Simulation summary

PBE0@PBE run on chalcopyrite AGS, (110) slab, 4.1 Å film finished: valence band maximum below the vacuum level = 7.6 eV
HSE06@PBE run on Mo₃S₄Se₂, point defect Te_{S} (site 4 of 4) in a sheet, 1 in 12 (remark: doubtful) finished: valence band maximum below the vacuum level = 5.8 eV